crystal & symmetry & case & theory & result \\
\hline
Sc2GeTe & P63/mmc & +3.6% uniaxial strain along [11-20] & GGA-PBEsol & wavenumber of the lowest-lying optical phonon at the Brillouin zone centre (negative if imaginary) 76.85 cm^-1 \\
Cu2MnGeSe4 & I-42m & - & GGA-PBEsol & elastic stiffness c13 55.65 GPa; elastic stiffness c33 84.42 GPa; elastic stiffness c44 29.56 GPa; maximum site-projected spin moment 4.039 Bohr magnetons; Poisson's ratio from the Hill-averaged bulk and shear moduli 0.351; longitudinal wave speed cL in a polycrystal 4.187 km s⁻¹ \\
K2NaH2F & Cm & (001) plane strained biaxially by +2.4% & GW (G0W0@r2SCAN) & calculated direct gap Eg,dir 6.261 eV \\
SrCO3 & R3m & - & revTPSS & calculated band gap 4.67 eV \\